| compound | symmetry | functional | computed VBM–CBM gap [eV] |
|---|---|---|---|
| Mn$_4$PdFe$_4$ | I4/mmm | mBEEF | 0.00 |
| CuLi$_7$ | Pmmm | HSEsol | 0.00 |